With r²SCAN+rVV10, we obtain for Mg2Ga2Se4S (P-3m1) (at 300 K) a wavenumber below which vibrational modes carry 50% of the heat current of 54 cm-1 and a wavenumber below which vibrational modes carry 90% of the heat current of 108 cm-1.
With r²SCAN+rVV10, we obtain for AgInSiSe4 (I-4) (at 600 K) a wavenumber below which vibrational modes carry 50% of the heat current of 25 cm-1 and a wavenumber below which vibrational modes carry 90% of the heat current of 52 cm-1.
Calculations on In3SnO6 (#148) (at 300 K) with r²SCAN yield a wavenumber below which vibrational modes carry 50% of the heat current of 47 cm-1 and a wavenumber below which vibrational modes carry 90% of the heat current of 131 cm-1.
Calculations on half-Heusler YNiBi (at 600 K) with r²SCAN yield a wavenumber below which vibrational modes carry 50% of the heat current of 67 cm-1 and a wavenumber below which vibrational modes carry 90% of the heat current of 96 cm-1.
Calculations on Lu2Se3 (#70) (at 600 K) with r²SCAN+rVV10 yield a wavenumber below which vibrational modes carry 50% of the heat current of 34 cm-1 and a wavenumber below which vibrational modes carry 90% of the heat current of 74 cm-1.
With r²SCAN+rVV10, we obtain for NaErCl4 (P2/c) (at 300 K) a wavenumber below which vibrational modes carry 50% of the heat current of 26 cm-1 and a wavenumber below which vibrational modes carry 90% of the heat current of 101 cm-1.
Calculations on Sr2SiO4 (#70) (at 300 K) with r²SCAN yield a wavenumber below which vibrational modes carry 50% of the heat current of 61 cm-1 and a wavenumber below which vibrational modes carry 90% of the heat current of 149 cm-1.
With r²SCAN, we obtain for NbO2 (#2) (at 600 K) a wavenumber below which vibrational modes carry 50% of the heat current of 77 cm-1 and a wavenumber below which vibrational modes carry 90% of the heat current of 210 cm-1.
Calculations on Sr4N2Se (#63) (at 300 K) with r²SCAN yield a wavenumber below which vibrational modes carry 50% of the heat current of 58 cm-1 and a wavenumber below which vibrational modes carry 90% of the heat current of 220 cm-1.
With r²SCAN, we obtain for ordered Mg0.75Zn0.25O (#215) (at 600 K) a wavenumber below which vibrational modes carry 50% of the heat current of 107 cm-1 and a wavenumber below which vibrational modes carry 90% of the heat current of 281 cm-1.
Calculations on Cu2ZnGeTe2S2 (#5) (at 300 K) with r²SCAN yield a wavenumber below which vibrational modes carry 50% of the heat current of 37 cm-1 and a wavenumber below which vibrational modes carry 90% of the heat current of 60 cm-1.
Calculations on KCr3Se3 (P63/m) (at 600 K) with r²SCAN yield a wavenumber below which vibrational modes carry 50% of the heat current of 54 cm-1 and a wavenumber below which vibrational modes carry 90% of the heat current of 143 cm-1.